1. Ba₂LaRuS₂O₄ [I4/mmm]: DFT-r2SCAN (remark: not the ground state; doubtful: the cell and its end members may not have kept one structure) ΔH_mix relative to Ba₂LaRuO₆ (Fm3̄m) and Ba₂LaRuS₆ (Fm3̄m) 120.1 meV/atom